{"formula": "rutile SnO2", "sg": "P42/mnm", "case": "Nb on Sn's site next to a vacancy of Sn, charge -2, spin 1/2, about C1 symmetry, nucleus: Sn with 6 O at 2.04 to 2.08 Å, 3.98 Å from the atom with the most spin", "xc": "DD-PBE0 on HSE06 geometries", "N↑ − N↓ in the atom's Voronoi cell [electrons]": 0.000}
{"formula": "Sb substituting for Si at the coincidence interface of tetragonal WSi2(110) with N-terminated TiN(111)", "case": "one solute per 0.71 nm² of interface, lattice-matched at 4:9 surface cells with a 0.2° twist, mismatch strain of 1.2% and 0.4% taken up by TiN", "xc": "PBEsol", "remark": "the same calculation in r2SCAN missed its lab check; an idealized interface, with no sites tried inside the TiN; the fracture surfaces are metastable", "Rice-Wang strengthening energy per solute atom (positive = strengthening, negative = embrittling), solute remaining on the TiN surface [eV]": -0.19}
{"formula": "tantalum heminitride", "sg": "P-31m, trigonal", "case": "Ge in solid solution, chemical potentials bounded by the elemental phases or spontaneous vacancy formation, competing compounds not considered", "xc": "r2SCAN", "remark": "not checked against measurements; a lower, disordered structure isn't counted; this route is in doubt", "Q_int (equilibrium, Ta-rich, from the most stable site) [eV]": 4.10, "Q_int (equilibrium, N-rich, from the most stable site) [eV]": 5.19}
{"formula": "N on O's site near the interface of amorphous SiO2 on amorphous InGaZnO4 (model 2)", "case": "3.5 Å into the amorphous InGaZnO4 from interface 2", "xc": "HISS", "remark": "one site in one model; a metastable level in HSE06; the glass itself may hold the carrier; includes a wider rearrangement of the stack; the same calculation in HSE06 missed its lab check", "trap energy E_T − E_V for the +3/+2 transition, with respect to the a-InGaZnO4 valence band [eV]": 2.97, "trap energy E_T − E_V for the +1/0 transition, with respect to the a-InGaZnO4 valence band [eV]": 0.86}
{"formula": "gas-phase proton-transfer reaction GeCl2(OCH3)2 + CH3OH → GeCl(OCH3)3 + HCl", "xc": "PBE0-D3(BJ)//ωB97X-D3(BJ)", "ΔH_rxn at 298 K [kJ/mol]": 29.3}
{"formula": "Hf0.5Zr0.5O2 (polar orthorhombic, No. 29) doped with Al and Ta on 6.25% and 6.25% of the cation sites respectively", "case": "epitaxially strained to the (001) plane of the polar phase at -2% biaxial strain, in its own lowest-energy orientation, single Hf14Zr14Al2Ta2O64 SQS", "xc": "HSE06 on r2SCAN+rVV10 geometries", "remark": "not checked against measurements", "energy of the highest filled state with respect to the polar Pca2_1 film's, with the anions as the alignment reference [eV]": -0.06, "CBM relative to the polar Pca21 film's CBM, anion-aligned [eV]": -0.03}
{"formula": "one Ga atom on a free-standing 1H-MoSe2 sheet with an O impurity on one Se site of the upper surface", "case": "adatom arriving from the upper side, at its relaxed position, 81-atom periodic layer", "xc": "HSE06+rVV10 on r2SCAN+rVV10 geometries", "remark": "the spin state depends on the k-mesh", "HOMO level, with the atom-side vacuum level as zero [eV]": -4.24, "absolute LUMO level on the vacuum scale, atom side [eV]": -3.82}
{"formula": "silicon-rich hydrogenated amorphous silicon nitride (SiN:H) with 13% H (modelled as Si52N56H16)", "case": "one Ar atom, at one cell's bottleneck, in a ring of 6 Si and 4 N atoms, centred 1.06 Å from the nearest atom of the undisturbed glass, closest contact Ar to H 2.13 Å", "xc": "PBE0-D3(BJ) on r2SCAN+rVV10 geometries", "remark": "not checked against measurements; the glass is a bond-switching model", "percolation barrier for permeation through the glass, measured from the free gas [eV]": 5.18, "migration energy E_m (deepest site to the peak of the lowest-barrier path across the glass) [eV]": 4.92}
{"formula": "indium gallium oxide (amorphous, 1 In per 1 Ga)", "case": "Ga atom (bonded to 4 O at 1.83 to 1.88 Å) (the lower in coupling of 2 such), pristine, quenched model 6", "xc": "r2SCAN", "remark": "such values missed their lab check; a learned potential made the glass", "C_Q(⁷¹Ga) [MHz]": 22.0, "quadrupole asymmetry parameter η": 0.40}
{"formula": "bare W(110)", "case": "band of the skeletal bend at C bonded to two C, N and two W (mixed with the skeletal bend at W bonded to N and 10 W; the 2nd highest in wavenumber of 3 such; one mode per cell) at the reacting site after the step aniline → NHPh* + H* (aniline dissociates at a bond to H), 1.1 nm² cell", "xc": "r2SCAN+rVV10", "remark": "such values missed their lab check in r2SCAN+rVV10; the product may have lower forms", "harmonic frequency [cm-1]": 451, "harmonic frequency with H replaced by D [cm-1]": 409}
{"formula": "amorphous In-Ga-Zn oxide (In:Ga:Zn = 1:1:4)", "case": "O atom (bonded to 1 In, 1 Ga and 1 Zn; 2.93 Å from the defect) at interstitial H (charge -1; as a hydroxyl; nearest metals Ga at 2.5 Å, Zn at 2.6 Å, Zn at 2.6 Å, Zn at 2.9 Å and Ga at 2.9 Å)", "xc": "r2SCAN", "remark": "not checked against measurements; a learned potential made the glass; it may ionize in a larger cell; metals trap two of the electrons, and in HSE06 such forms are almost never as stable as charge +1; without the cell's charged background, about 0.2 eV higher per unit of positive charge; with the core hole its sign may differ", "ΔE_B(O 1s, initial state) with respect to the pristine-film O average [eV]": 0.40, "O 1s BE shift (initial state only, same atom, defective minus pristine) [eV]": 0.07}
{"formula": "hafnium zirconate", "sg": "Pc, monoclinic", "case": "N–Al defect pair (N_O–Al_Hf), polar orthorhombic phase, Hf and Zr in alternate (001) planes, charge +1, spin 1/2, on the O site with 2 Hf and 1 Zr at a mean 2.11 Å, about C1 symmetry, nucleus: Zr with 7 O at 2.04 to 2.30 Å, 3.08 Å from the atom with the most spin", "xc": "r2SCAN on HSE06 geometries", "remark": "the isotropic part lacks core polarization; in a test radical the isotropic part was over 25% off the all-electron value", "⁹¹Zr anisotropic hyperfine coupling constant b (A∥ = a + 2b) [MHz]": -2.41}
{"formula": "the reaction SiCl4* → SiCl3* + Cl* on Si-terminated C54-TiSi2(111) precovered with 17.6 Ti per nm²", "case": "1.36 nm² cell", "xc": "RPBE//rev-vdW-DF2", "remark": "no saddle, as the path falls straight to the products; a reactant or product has no intact minimum; further bonds break past the saddle", "energy of the highest point on the proposed path relative to the gas-phase reactant [eV]": 0.05}
{"formula": "amorphous In-Ga-Zn oxide (In:Ga:Zn = 3:2:1)", "case": "O atom (bonded to 4 In; 3.15 Å from the defect) at an O vacancy holding one H (charge +1; as H on metal; the missing O was bonded to 3 In; nearest metals In at 2.0 Å, In at 2.5 Å, In at 3.2 Å, In at 3.3 Å and Ga at 3.5 Å)", "xc": "LAK on r2SCAN geometries", "remark": "such values missed their lab check; a learned potential made the glass; the sign means little, as η is near 1", "C_Q(¹⁷O) [MHz]": -1.60}
{"formula": "trimolybdenum silicide", "sg": "Pm-3n, cubic", "case": "vacancy-mediated migration of vanadium, on the Mo sublattice, in a pair with one Mo vacancy", "xc": "PBEsol on r2SCAN geometries", "remark": "not checked against measurements", "E_b(solute–vacancy), with E_b > 0 for attraction [eV]": -0.04}
{"formula": "solution-phase oxidation of the Ge-Ge linkage of Ge(GeH3)2(OH)-GeH3 (a molecular cluster representing germanium) by CH3C(O)OOH together with HF in water", "case": "3 additional explicit water molecules, 1 M preassociated etchant, stepwise oxidation", "xc": "ωB97M-V/SMD//B3LYP-D4", "remark": "this method missed its lab check; no saddle was found, so a constrained structure stands in for it", "TS1 electronic energy relative to infinitely separated reactants (Ge-O bond forming, H transferring) [kJ/mol]": -9.7}
{"formula": "an extra Ti atom in hydrogenated amorphous silicon carbonitride (SiCN:H) with 21% H", "case": "mean over cells' lowest sites", "xc": "r2SCAN", "remark": "not checked against measurements; the glass is a bond-switching model; the guest binds to a flaw of the glass in some cells", "charge-state transition level (2+/0) referenced to the VBM [eV]": 0.80}
{"formula": "abstraction SnCl4(g) + SiCl3(g) → SnCl3(g) + SiCl4(g)", "xc": "CCSD(T)//ωB97X-D3(BJ)", "ΔH_rxn at 298 K [kJ/mol]": -101.9}
{"formula": "trinickel silicide", "sg": "Pm-3m, cubic", "case": "vacancy-mediated migration of Al, at a Ni lattice site with a paired Ni vacancy, rich limits bounded by the pure elements or by spontaneously forming vacancies, no competing compounds included", "xc": "r2SCAN", "remark": "this method missed its lab check; an upper bound; diffusion in real samples may be far faster", "activation energy for diffusion including vacancy formation in the nickel-rich limit [eV]": 2.58, "activation energy for diffusion including vacancy formation in the silicon-rich limit [eV]": 2.00}
{"formula": "m-hafnium dioxide", "case": "W–Si defect pair (W_Hf–Si_Hf), overall spin moment 1 μB when the defect charge is +1, 2 μB when it is 0, metastable arrangement when it is +1", "xc": "DD-r2SCAN", "charge-state transition level (+/0) referenced to the VBM [eV]": 3.65, "donor ionization energy (+/0) [eV]": 2.93}
{"formula": "O vacancy near the SiO2/Si(001) interface (model 3)", "case": "0.9 Å into the Si from interface 1, total charge 0, reaction: Si-Si + H2O → Si-OH + H-Si", "xc": "r2SCAN+rVV10", "remark": "one path at one site in one model; the bonds that change differ from those named; not checked against measurements", "energy of the transition state with respect to the neutral site plus free H2O [eV]": 0.03, "E_FS − E(site⁰) − E(H2O, gas) [eV]": -1.39}
{"formula": "hydroxylated anatase TiO2(001), with 4.7 terminal OH per nm²", "case": "reaction OH* + N2H4 → NHNH2* + H2O (surface group's replacement), 1.28 nm² cell", "xc": "transition-state theory on HSE06-D3(BJ)//r2SCAN+rVV10", "remark": "not checked against measurements; a barrierless path may exist; the products lie above the transition state", "log10 of the reaction rate per free site in s⁻¹ from the gas at 1 Torr and 100 °C": 1.6, "log10 of the reaction rate per free site in s⁻¹ from the gas at 1 Torr and 200 °C": 1.3, "log10 of the reaction rate per free site in s⁻¹ from the gas at 1 Torr and 300 °C": 1.1, "log10 of the reaction rate per free site in s⁻¹ from the gas at 1 Torr and 400 °C": 1.0, "lg(k/s⁻¹), adsorbed state → TS, at 100 °C": 4.7, "lg(k/s⁻¹), adsorbed state → TS, at 200 °C": 6.4}
{"formula": "zirconium monocarbide", "sg": "Fm-3m, cubic", "case": "Hf substitutional on Zr", "xc": "r2SCAN", "Hf Bader charge [e]": 2.05, "Hf magnetic moment [μB]": 0, "relaxation volume [Å^3]": -1.2, "shortest Hf-C interatomic distance [Å]": 2.34}
{"formula": "interstitial hydrogen in amorphous indium tin oxide (In:Sn = 9:1)", "case": "realization no. 2 of the 153-atom cell", "xc": "DD-PBE0 + transition-state theory with r2SCAN prefactors", "remark": "a learned potential made the glass; the activation energy is too high, to judge by measurements on In-Ga-Zn oxides", "log D (base 10, D in cm²/s) for the +1 charge state at 100 °C": -15.9, "log D (base 10, D in cm²/s) for the +1 charge state at 200 °C": -12.9, "log D (base 10, D in cm²/s) for the +1 charge state at 300 °C": -10.9, "log D (base 10, D in cm²/s) for the +1 charge state at 400 °C": -9.6}